DFT results

single N atom on suspended graphene containing a double vacancy, in its as-landed position by r²SCAN+rVV10 (remark: bonds of the sheet break open; the spin state depends on the k-mesh) => net spin moment 1 μB
Al(C2H5)3 adsorbed on Al-terminated RuAl(100) precovered with 1.9 PF3 per nm², 1.07 nm² cell by RPBE//rev-vdW-DF2 (remark: the same calculation in rev-vdW-DF2 missed its lab check on clean surfaces; an adsorbed state may be short-lived) => adsorption energy (negative if bound) -0.25 eV, change in adsorption energy from the clean surface (positive if weaker) 0.05 eV
vacancy on an O site with 2 Y taking the place of 2 neighbouring Hf near the monoclinic HfO<sub>2</sub>(001)/a-SiO<sub>2</sub> interface, 0.2 Å from interface 1 in m-HfO<sub>2</sub> by HISS (remark: one site in one model; the defect moves or rebonds away from this site; involves a charge at which the stack's own anions bond to each other; the same calculation in HSE06 missed its lab check) => transition level above valence band of monoclinic HfO2 (+2/0) 1.13 eV
cubic diamond (C), Mg–N defect pair (Mg<sub>C</sub>–N<sub>C</sub>), charge 0, spin 1/2, about Cs symmetry, nucleus: C with 3 C at 1.48 to 1.49 Å and 1 Mg at 1.87 Å, with the most spin by HSE06 => isotropic ¹³C hyperfine coupling a 71.9 MHz, axial ¹³C hyperfine coupling b (A∥ = a + 2b) 59.3 MHz, net spin on the atom (in its Voronoi cell) 0.478 electrons, net s spin on the atom (in its PAW sphere) 0.021 electrons, net p spin on the atom (in its PAW sphere) 0.320 electrons
amorphous oxide of Ga and Zn in the atomic ratio 2:1, O atom (neighbours Ga at 1.80 Å (which has 4 O), Ga at 1.83 Å (4 O), Zn at 2.22 Å (5 O); 3.14 Å from the defect) at an O vacancy holding one H (charge +1; as H on metal; the missing O was bonded to 3 Ga; nearest metals Ga at 1.8 Å, Ga at 1.9 Å, Ga at 2.8 Å, Ga at 3.5 Å and Ga at 3.7 Å) by LAK on r²SCAN geometries (remark: such values missed their lab check; a learned potential made the glass; includes a lasting rearrangement of the glass; the sign means little, as η is near 1) => quadrupole coupling C_Q of ¹⁷O -4.99 MHz, field-gradient asymmetry η 0.85
4H-SiC, Cl–F defect pair (Cl<sub>C</sub>–F<sub>i</sub>), S = 1/2 defect in 4H, Q = +1, occupying C_h, ~C1 symmetry by DD-PBE0 on HSE06 geometries => net spin on all the C atoms 0.25 electrons, net spin on all the Cl atoms 0.02 electrons, net spin on all the F atoms 0.01 electrons, net spin on all the Si atoms 0.72 electrons
clean strained-Si (001) surface (2×1, −3.0% in-plane strain), reaction Bi (adatom) + Si (top layer) → Bi (top layer) + Si (adatom) (an adatom's exchange into the top layer), in-plane supercell area 2.22 nm² by transition-state theory on RPBE//r²SCAN+rVV10 (remark: not checked against measurements) => log10 of the rate constant of crossing the barrier in s⁻¹ (400 °C) 3.4, log10 of the rate constant of crossing the barrier in s⁻¹ (600 °C) 5.6, log10 of the rate constant of crossing the barrier in s⁻¹ (800 °C) 7.0, log10 of the rate constant of crossing the barrier in s⁻¹ (1000 °C) 8.0
ordered Hf<sub>0.5</sub>Zr<sub>0.5</sub>O<sub>2</sub> (Pc), F–Sc defect pair (F<sub>O</sub>–Sc<sub>Hf</sub>), alloy with ordered site occupancies, energetically preferred defect structure taken separately for each charge by HSE06 (remark: the supercell may bias an open shell's anisotropy; not checked against measurements) => lowest principal value of the elastic dipole (positive if it expands the crystal) (charge -1, Fermi level at the valence band top) -0.5 eV, middle principal value of the elastic dipole (positive if it expands the crystal) (charge -1, Fermi level at the valence band top) 6.3 eV, highest principal value of the elastic dipole (positive if it expands the crystal) (charge -1, Fermi level at the valence band top) 7.0 eV
Th diffusion along the Σ5(310)[001] STGB in fcc Ir by r2SCAN (remark: this method missed its lab check) => migration barrier of the pair of substitutional Th and a vacancy on Ir sites (along [001]) 3.39 eV, migration barrier of the pair of substitutional Th and a vacancy on Ir sites (along [1-30]) 3.10 eV, migration barrier of the Th interstitial or interstitialcy (along [001]) 3.32 eV, migration barrier of the Th interstitial or interstitialcy (along [1-30]) 3.59 eV
amorphous phase of ZrSiO<sub>4</sub>, reaction Zr-O + NH3 → Zr-NH2 + H-O of one molecule with one Zr-O bond, at one 1.93 Å bond picked for a low transition state and for a low product, with the attacked Zr bonded to 7 O, and the leaving O to 2 Zr at an angle of 116° to the bond, at the transition state by r²SCAN+rVV10 (remark: a learned potential made the glass; other bonds change too; the attacked bond doesn't fully break) => Bader charge of the attacked Zr 2.64 e, Bader charge of the leaving O -1.24 e, Bader charge of the molecule's N -1.41 e, Bader charge of the transferred H 0.58 e
silicon–silicon bond cleavage of SiH<sub>3</sub>–SiH<sub>3</sub> by F⁻ in water, modelling silicon, 1 additional explicit water molecule(s), etchant 1 mol/L, associative pathway by ωB97M-V/SMD//B3LYP-D4 (remark: this method missed its lab check; rough, as its top isn't a saddle; with so few waters the barrier may be far off) => gas-phase electronic part of the Gibbs energy barrier at 25 °C -87.4 kJ/mol, continuum solvation part of the Gibbs energy barrier at 25 °C 101.5 kJ/mol, zero-point part of the Gibbs energy barrier at 25 °C 0.0 kJ/mol, thermal enthalpy part of the Gibbs energy barrier at 25 °C 3.8 kJ/mol, entropic (-TΔS) part of the Gibbs energy barrier at 25 °C 27.4 kJ/mol
2H-AlN, Mn replacing Al (Mn<sub>Al</sub>), charge +2, spin 1, about C3v symmetry, nucleus: N with 1 Mn at 1.80 Å and 3 Al at 1.98 to 2.00 Å, 1.8 Å from the atom with the most spin, mean of 3 alike by HSE06 => principal ¹⁴N hyperfine value (smallest in size) -0.08 MHz, principal ¹⁴N hyperfine value (middle in size) -1.04 MHz, principal ¹⁴N hyperfine value (largest in size) -8.79 MHz, core-polarization part of the isotropic ¹⁴N hyperfine coupling 1.94 MHz
cleavage of the Ge-H bond of GeH<sub>2</sub>(SiH<sub>3</sub>)-H (a cluster model of SiGe) by OH⁻ with N(CH<sub>3</sub>)<sub>4</sub>⁺ in aqueous solution, 3 extra explicit H2O, [preassociated etchant] = 1 M, direct route, no adduct by PBE0-D3(BJ)/SMD//B3LYP-D4 (remark: this method missed its lab check; the change with temperature is unreliable; rough, as its top isn't a saddle; ωB97M-V's barriers for Ge and SiGe are far above those from measured etch rates) => log10 of the Eyring rate per bond in s⁻¹ (80 °C, 1 mol/L of preassociated etchant) -5.9
monoclinic ZrO<sub>2</sub> (P2<sub>1</sub>/c), Mg replacing Zr (Mg<sub>Zr</sub>), net charge -2 e by HSE06 => stretching force constant between Mg and O (the 3rd nearest O) 0.6 eV/Å²
α-Al2O3 (R-3c), Ca on Al's site next to Si on Al's site, charge 0, atom: O with 1 Si at 1.83 Å, 2 Al at 1.84 to 1.90 Å and 1 Ca at 2.33 Å, 1.8 Å from the defect by HSE06 ΔSCF on r²SCAN geometries (remark: such values missed their lab check) => core-level O 1s binding-energy shift (relative to the perfect crystal) -0.04 eV
the third transition state in the aqueous oxidation of the Ge-Si bond of Ge(OSiH3)2(SiH3)-SiH3 (a cluster model of SiGe under its native oxide) by H2O2, 3 further explicit waters, etchant at 1 mol/L, multistep oxidation; at this point: Ge-O forms, O-O breaks and 2 H transfers by ωB97M-V/SMD//B3LYP-D4 => Ge-Si Wiberg bond order (bond to the leaving group) 0.18, intrinsic atomic orbital charge on the central Ge 0.50 e, intrinsic atomic orbital charge on the leaving Si 0.93 e, Ge-O Wiberg bond order (forming bond) 0.07